We ran r2SCAN on cubic MgZrCoNi intermetallic [F-43m, No. 216] and found that its ε″ (interband, 0.5 eV) is 43, its ε″ (interband, 0.75 eV) is 26, its ε″ (interband, 1 eV) is 22, its ε″ (interband, 1.25 eV) is 21, its ε″ (interband, 1.5 eV) is 23 and its ε″ (interband, 2 eV) is 21. When trigonal HfFe8Al3 intermetallic [P3m1, No. 156] is calculated with r2SCAN, the NN Fe–Fe separation is 2.35 Å, the shortest Fe–Al bond length is 2.71 Å and the shortest Hf–Fe bond length is 2.83 Å. When orthorhombic PdAu3In intermetallic [Cmcm, No. 63] is calculated with r2SCAN, the bulk elastic modulus is 141 GPa. We ran r2SCAN on monoclinic palladium gold antimonide (Pd4Au3Sb2) [C2/m, No. 12] and found that its heat of formation is -0.2 eV/atom.